Compound	Space group	System	Functional	Remark	Substitution energy [eV]
spinel VMg₂O₄	-	phosphorus substitutional on oxygen, 1 out of 16	GGA-PBEsol	-	5.74
rhombohedral Bi	-	substitutional germanium, 1 out of 32	AM05	doubtful: it includes the strain energy of another functional's geometry	0.70
Tl₂GeSe₃	#2	boron substitutional on germanium, 1 out of 6	HSE	doubtful: it includes the strain energy of another functional's geometry	1.63
Ti3Si5C8	Pm	P substituting for C (site 3 of 8), 1 in 16	GGA-PBEsol	doubtful	1.02
ordered Mg₀.₅Hg₀.₅S	#1	silver substitutional on magnesium (site 1 of 2), 1 out of 8	r²SCAN-L	doubtful: it includes the strain energy of another functional's geometry	3.82
Cd4Zn4Se7Te	P3m1	Ga substituting for Cd (site 3 of 4), 1 in 12	MACE-MPA-0 (machine-learned potential)	-	0.10
Al₂Mg₆Sr	#123	calcium substitutional on strontium, 1 out of 4	GGA-PBEsol	-	0.23
Au₂Pd₃Cr	#10	cobalt substitutional on palladium (next to 6 Au, 2 Cr and 4 Pd), 1 out of 12	PET-OMat-S (machine-learned potential)	-	0.95
InSc₆YN₈	#12	silicon substitutional on nitrogen (next to 4 Sc and 2 Y), 1 out of 16	OFR2	doubtful: it includes the strain energy of another functional's geometry	7.31
Sn₂InSb₃	#139	selenium substitutional on antimony (next to 1 In and 5 Sn), 1 out of 15	PET-OMat-S (machine-learned potential)	-	-0.80
CaMgLa2	P4/mmm	Sr substituting for Ca, 1 in 8	r²SCAN+SOC	-	0.22
Ga₅InP₆	#146	silicon substitutional on indium, 1 out of 4	GGA-PBEsol	doubtful	0.77
Sn₂Ge₂STe₃	#160	indium substitutional on tin (3-fold site), 1 out of 8	PET-OMat-S (machine-learned potential)	-	-0.08
Sn₈Pb₂Se₅Te₅	#1	antimony substitutional on tellurium (site 2 of 5), 1 out of 10	GGA-PBEsol	-	0.65
BiSbSe₂Te	#2	bromine substitutional on selenium (next to 2 Bi and 1 Sb), 1 out of 12	r²SCAN+D3(BJ)	-	-0.04
Al₄InPAs₄	#44	magnesium substitutional on aluminum (site 2 of 4), 1 out of 20	r²SCAN+D3(BJ)-ATM	-	0.92
Al₁₆Rh₇Ti₆	#225	hafnium substitutional on titanium, 1 out of 6	r²SCAN	-	-0.27
Nb₂ZrK₃O₉	#164	tantalum substitutional on niobium, 1 out of 6	GGA-PBEsol	doubtful: two programs disagree under PBEsol	-0.71
In₂RhMg₆	#157	aluminum substitutional on indium, 1 out of 12	MACE-MPA-0 (machine-learned potential)	-	0.34
AlIn₂Sc₃N₆	#10	lead substitutional on indium, 1 out of 4	r²SCAN	-	2.65
MnCo2Ge	Fm-3m	Lu substituting for Mn, 1 in 8	r²SCAN	-	0.60
SnGe5	P-4m2	P substituting for Ge (site 3 of 6), 1 in 20	GGA-PBEsol	-	0.47
Ca₈SrSb₆	#148	tin substitutional on antimony, 1 out of 12	r²SCAN	doubtful: it relaxed to a cell whose proportions differ from the given one's by over 8%	2.08
ZnMg₂S₂Se	#36	copper substitutional on zinc, 1 out of 8	SevenNet-l3i5+D3(BJ) (machine-learned potential)	-	1.42